Simulation summary

Compound & System & Functional & Remark & Result \\
\hline
Mo (110), bare & bis(tert-butylimido)bis(dimethylamido)molybdenum adsorbed on a full inhibitor layer of butanal (bound by butanal → C4H7O* + ½ H2; 5.9 per nm²), supercell area 1.54 nm², p$_{gas}$ = 10 Pa & transition-state theory on r²SCAN+rVV10 & not checked against measurements; with estimated vibrations & common logarithm of the fraction of sites occupied by the intact molecule at equilibrium at 250 °C, disregarding reactions -10.0 \\
P adatom on Rh(110) & phosphorus in the energetically favored site, area density 1.6 nm⁻² & RPBE on rescaled rev-vdW-DF2 geometries & the same calculation in rev-vdW-DF2 missed its lab check on pure metals & energy change on dissociating gaseous PH$_{3}$ into one P adatom and 3/2 H$_{2}$(g) (negative if energy is released) -2.18 eV \\
gaseous GeCl3(NiPr2) & name: trichloro(diisopropylamino)germane & ωB97M-V//ωB97X-D3(BJ) & - & cation energy change on optimisation from the neutral molecule's geometry -0.51 eV \\
monoclinic (P21/c) ZrO2 with Ta on 12.5% of the cation sites and compensating vacancies on 3.12% of the cation sites & stress-free, one quasi-random Zr27Ta4O64 cell & r²SCAN+rVV10 & - & average QTAIM atomic charge of Ta 3.00 e; average QTAIM atomic charge of Zr 2.68 e; average QTAIM atomic charge of O -1.32 e \\